Task: estimate the r2SCAN result for a (105) slab of Fe3Ir4 [I4/mmm].
Answer: E_vac − EF 4.77 eV

Task: estimate the r2SCAN result for the (010) surface of FeCo6 [C2/m].
Answer: r2SCAN-calculated fluorine adsorption energy ΔE_F -0.886 eV

Task: estimate the r2SCAN+rVV10 result for ordered ZnSe0.75S0.25 [I-42m].
Answer: enthalpy of formation -0.86 eV/atom

Q: What does HSE06+D3 give for HgCdTeSe [R3m]?
A: The calculated energy gap is 0.48 eV.

Q: What does r2SCAN+rVV10 give for BaZnGeSe4 [Ama2]?
A: The enthalpy of formation is -1.11 eV/atom.

Task: estimate the HSE06 result for Ca2Zr3O8 [C2/m].
Answer: calculated energy gap 5.40 eV

Task: estimate the r2SCAN result for La3Zn2 [I4/mmm].
Answer: enthalpy of formation -0.27 eV/atom

Q: What does r2SCAN give for stannite CuZn2InS4?
A: The clamped-ion permittivity ε∞ computed with the r2SCAN functional is 6.55.

Task: estimate the r2SCAN result for Ti3FeAs2 [P-4m2].
Answer: V/N 15.2 Å^3/atom

Q: What does an optimally tuned hybrid (PBE-based) give for GeSiO4 [I-4]?
A: The optimally tuned αSR is 35.7 % and the WF spread Ω for the orbital used to tune the hybrid is 1.56 Å².

Task: estimate the G₀W₀@r2SCAN, before the exciton result for ordered CdSe0.25S0.75 [P-43m].
Answer: calculated G0W0 band gap without excitonic effects 2.13 eV

Task: estimate the r2SCAN+rVV10 result for ordered Mg0.25Zn0.75Se [I-42m].
Answer: enthalpy of formation -0.97 eV/atom

Q: What does r2SCAN give for CaAg2Zn3 [P6/mmm]?
A: The V/N is 18.4 Å^3/atom.

Q: What does r2SCAN+rVV10 give for rhombohedral Sb2Te3 [R-3m]?
A: The formation energy of the most stable exchange antisite pair is 0.99 eV.

Q: What does r2SCAN give for Ba3Ru2O8 [C2/m]?
A: The enthalpy of formation is -1.99 eV/atom.

Task: estimate the HSE06 result for HgBeS2 [I-42d].
Answer: V/N 19.1 Å^3/atom

Q: What does r2SCAN+U give for johannsenite (CaMnSi2O6)?
A: The largest atomic magnetic moment is 4.22 μB, the saturation magnetization is 0.00 T and the energy of the lowest non-ferromagnetic order relative to the ferromagnetic state is -9 meV per magnetic atom.

Q: What does r2SCAN give for PtCuIn4 [P4/mmm]?
A: The bulk modulus B is 86 GPa.

Task: estimate the PBEsol result for Ti3B2 [P4/mbm].
Answer: V/N 11.5 Å^3/atom

Q: What does a learned potential, on slabs that it relaxed and DFT didn't give for ZnSb2O6 [P42/mnm]?
A: The Wulff-averaged surface energy from slabs optimized by a machine learning interatomic potential without DFT relaxation is 1.62 J m-2, the Wulff area fraction of the main facet family from slabs relaxed with a machine-learning potential but not with DFT is 29 %, the equilibrium crystal shape (ECS) flatness (slabs relaxed by ML potential, not DFT) is 1, the elongation of the Wulff construction from slabs optimized with a machine learning interatomic potential but not with DFT is 1.22 and the sphericity Ψ of the Wulff construction from slabs optimized with a machine-learned interatomic potential and not with DFT is 0.945.

Task: estimate the r2SCAN (on a learned potential's structures, which DFT didn't relax again where its forces were small, with any size correction from that potential's own relaxations) result for Sr2TaN3 [C2/c] (ion: Cu, by: interstitial, directions: 1) (remark: here with no correction for the supercell's size).
Answer: Em (Cu_i, lowest-barrier path) 1.37 eV

Q: What does r2SCAN give for TiNb2Si6 [C222]?
A: The mean E_vac for a set of vacancies is 2.80 eV.

Q: What does r2SCAN give for YTaN3 [P2_1/c]?
A: The magnetic moment per atom is 0.00 Bohr magnetons per atom.

Q: What does DD-r2SCANH with spin-orbit coupling give for Sr4ZrN4 [P-1]?
A: The smallest vertical gap relative to the band gap Eg, both from DD-r2SCANH is 0.14 eV.

Q: What does r2SCAN give for SmSF [P4/nmm]?
A: The theoretical density is 6.47 g/cm³ and the energy relative to the most stable decomposition products is -47 meV per atom.
When it is measured, the density is 6.49 g/cm³ (tetragonal PbFCl type, X-ray density).

Q: What does r2SCAN give for a (11-22) slab of LaAlTeO6 [P312]?
A: The ionization energy is 6.80 eV.

Task: estimate the r2SCAN result for δ-AuSn.
Answer: theoretical density 11.38 g/cm³, energy relative to the most stable decomposition products -33 meV per atom, crystal binding energy relative to isolated atoms 3.44 eV/atom and DOS at the Fermi level 0.32 per eV per atom
Experiment gives it a density of 11.74 g/cm³ (δ, NiAs type).

Q: What does r2SCAN+rVV10 give for a (001) slab of PbMgCdO4 [P4_122]?
A: The E_vac − E_VBM (semilocal DFT) is 6.26 eV and the semilocal EA is 5.05 eV.

Q: What does PBEsol give for Y2GaTe [P6_3/mmc] (remark: with most of the surface rearranged)?
A: The mean surface energy of the equilibrium morphology is 0.53 J m-2, the largest {hkl} Wulff area fraction is 53 %, the ECS flatness is 1, the elongation of the Wulff polyhedron is 2.12, the Wulff shape sphericity Ψ is 0.87 and the E_f of a 5 nm nanoparticle is -0.780 eV/atom.

Q: What does G0W0 with spin-orbit coupling give for Zr3WN6 [Ibca]?
A: The calculated energy gap is 1.41 eV.

Q: What does r2SCAN give for the (116) surface of Sc4CoRu3 [I4/mmm]?
A: The E_vac − EF is 3.77 eV.

Q: What does r2SCAN give for MgB [Cmcm]?
A: The modulus of elasticity in shear is 78 GPa and the Young modulus is 181 GPa.